Calculations on Sc₄GaO [Cmcm, no. 63] with r2SCAN yield a cell volume per atom of 17.6 A^3/atom. Calculations on Sc₂NbRh₅B₂ [P4/mbm, no. 127] with r2SCAN yield a cell volume per atom of 13.7 A^3/atom.